Au4Mg2Sn (C2/m), neutral Sn vacancy (V_{Sn}), relative to the pure elements, supercell of 42 atoms by HSE06 (remark: doubtful: it includes the strain energy of another functional's geometry) => ΔEf 0.38 eV
Fe13Ge3 (Pm-3m), Sb at the Fe position (Sb_{Fe}) (site 4 of 4), site fraction 1/26 by PBEsol => length of lattice vector a 5.702 Å, average distance from the impurity site to the 8 nearest atoms 2.615 Å, relative change in mean atomic volume 4.048 %